MnPd$_9$Au$_2$ (P4/mmm) was studied in HSE (remark: doubtful), where its spin polarisation near the Fermi level equals -40.52 %.

Within BLYP, Co$_{\mathrm{Cr}}^{0}$ in CrCo$_2$Zn$_2$ (I4/mmm) (25-atom simulation cell) is found to have a density of states within about 0.4 eV of the Fermi level of 0.818 states/eV per atom.

Within r²SCAN, Nb$_{\mathrm{Bi}}$ in SrBi$_2$O$_6$ (P$\bar{3}$1m) (16.7% Nb doping) is found to have a lattice constant a of 5.553 Å, a lattice constant c of 5.346 Å, a mean distance from the doped site to its 6 nearest neighbours of 2.007 Å and a change in volume per atom of -1.553 %.

YScIr (P$\bar{6}$2m) was studied in LDA (remark: doubtful: it includes the strain energy of another functional's geometry), where its formation energy equals -0.75 eV per atom.

Within HSE, V$_{\mathrm{Ta}}^{0}$ (site 3 of 7) in Ta$_{13}$Nb$_3$ (Amm2) (32-atom simulation cell) (remark: doubtful) is found to have a density of states within about 0.4 eV of the Fermi level of 0.959 states/eV per atom.

Al$_8$C$_3$N$_4$ (R$\bar{3}$m) was studied in HISS, where its density of states within about 0.4 eV of the Fermi level equals 0.064 states/eV per atom.

Within MACE-MPA-0 (machine-learned potential), Cr$_{12}$SnSi$_3$ (Fm$\bar{3}$) is found to have a shear modulus (Hill average) of 116.4 GPa, a Young's modulus (Hill average) of 297.2 GPa, a highest zone-centre vibration of the computed cell of 355.3 cm⁻¹, an energy of mixing from Cr3Si and Cr3Sn in the Pm-3n structure of 10.35 meV/atom, a Poisson's ratio (Hill average) of 0.277 and a longitudinal speed of sound in a polycrystal of 7.233 km/s.

Within PET-MAD-S 1.6 (machine-learned potential), the (001) surface of Pt5Pd4 (Immm) (11.7 Å film) is found to have a surface energy of 1.93 J/m².

C$_{\mathrm{i}}^{0}$ in VAu (P4/nmm) (32-atom simulation cell) was studied in r²SCAN, where its largest shift of a host atom equals 0.242 Å.

Within r²SCAN, V$_2$Ni$_3$ (Cmcm) is found to have a volume of 11.5 Å³ per atom.

A (110) thin film of Fe$_5$CoNi$_4$ (~8 Å thick ({310} of the parent tetragonal lattice), outermost Fe replaced by Pd) was studied in GGA-PBEsol, where its net magnetic moment equals 1.56 μB per atom.

Within r²SCAN, a neutral Si vacancy in La3RhIn3Si2 (P31m) (27-atom cell) is found to have a density of states within about 0.4 eV of the Fermi level of 0.482 states/eV per atom.